DFT results

Compound  Symmetry  Theory  Remark  Result
Ag1 Cd1 Cl6 Rh1  P-31c, #163  r2SCAN meta-GGA  -  conduction-band effective mass parallel to the ab plane 3.6 m0; m$_e$* along c 1.4 m0
Hf4C3P  R-3m  r2SCAN meta-GGA  metallic, and in good metals electrons carry most of the heat  B/G 1.32; speed of longitudinal sound waves 6.04 km s⁻¹; speed of sound (transverse waves) 3.71 km s⁻¹; Debye-averaged speed of sound 4.09 km s⁻¹; Debye temperature θ$_D$ 509 K; theoretical minimum κ$_L$ 1.3 W/m-K